Simulation summary

| formula | symmetry | theory | result |
|---|---|---|---|
| Ca8Bi5Te | I-4, No. 82 | r2SCAN+rVV10 | elastic constant (C11) 78.1 GPa; elastic constant (C12) 20.8 GPa; elastic constant (C13) 20.3 GPa; elastic constant (C33) 75.6 GPa; elastic constant (C44) 16.3 GPa; elastic constant (C66) 18.7 GPa |
| SrMnSeO6 | P312 | r2SCAN+U | mean spins with what they induce (Mn) 3 μB |